Computed values

According to r2SCAN+rVV10, La7PtCl12 (R-3) has a theoretical band gap of 0.00 eV.
At the r2SCAN level, VCrPt14 (P4/mmm) shows a theoretical band gap of 0.00 eV.
At the HSE06 level, RbK2PtO4 (I-4m2) shows a theoretical band gap of 2.04 eV.
At the r2SCAN+rVV10 level, Fr2NaMnAs2 (Ibam) shows a theoretical band gap of 0.00 eV.
According to HSE06, CsPdUS3 (Cmcm) has a theoretical band gap of 1.06 eV.
According to r2SCAN, Fe2Pd3Cu3 (Immm) has a theoretical band gap of 0.00 eV.
According to r2SCAN, Th3Pt4 (R-3) has a theoretical band gap of 0.00 eV.
According to r2SCAN, CaCoIrP2 (I-4m2) has a theoretical band gap of 0.00 eV.